Task: estimate the r2SCAN+rVV10 result for Cu₂TeBr₆ (R3̄).
Answer: hole effective mass in the heaviest direction 7.24 m0, energy separation between the highest and second-highest valence bands at the VBM k-point 0.25 eV, minimum energy separation to the next conduction band for states near the CBM 0.17 eV, minimum splitting between the top two valence bands near the VBM 0.00 eV and mean in-plane effective mass of holes m_h* 3.35 m0

Q: What does r2SCAN+rVV10 give for Mn₃SnTe₄ (R3̄m)?
A: The hole effective mass in the heaviest direction is 0.70 m0, the energy separation between the highest and second-highest valence bands at the VBM k-point is 0.62 eV, the minimum energy separation to the next conduction band for states near the CBM is 0.03 eV and the minimum splitting between the top two valence bands near the VBM is 0.28 eV.

Q: What does r2SCAN+rVV10 give for silver antimony disulfide (AgSbS₂) (Fd3̄m)?
A: The hole effective mass in the heaviest direction is 0.39 m0, the energy separation between the highest and second-highest valence bands at the VBM k-point is 0.00 eV, the minimum energy separation to the next conduction band for states near the CBM is 0.03 eV, the minimum splitting between the top two valence bands near the VBM is 0.00 eV and the heaviest directional mass among electrons and holes is 0.39 m0.

Q: What does r2SCAN+D4 give for HfZrSe₂S₄ (Pm) (remark: or more)?
A: The hole effective mass in the heaviest direction is 50 m0.

Q: What does r²SCAN give for lutetium oxide iodide (LuOI) (P4/nmm)?
A: The hole effective mass in the heaviest direction is 4.26 m0, the energy separation between the highest and second-highest valence bands at the VBM k-point is 0.24 eV, the minimum energy separation to the next conduction band for states near the CBM is 0.00 eV, the minimum splitting between the top two valence bands near the VBM is 0.00 eV, the average effective mass of the heavier carrier (r2SCAN) is 2.00 m0 and the heavier-to-lighter carrier mean effective mass ratio (r2SCAN) is 3.02.

Q: What does r²SCAN give for MnInAsSe (R3m)?
A: The hole effective mass in the heaviest direction is 3.94 m0, the energy separation between the highest and second-highest valence bands at the VBM k-point is 0.05 eV, the minimum energy separation to the next conduction band for states near the CBM is 1.09 eV and the minimum splitting between the top two valence bands near the VBM is 0.01 eV.

Q: What does r²SCAN give for marcasite-type FeP2 (Pnnm)?
A: The hole effective mass in the heaviest direction is 2.925 m0, the energy separation between the highest and second-highest valence bands at the VBM k-point is 0.02 eV and the electron Fermi surface complexity factor is 2.3.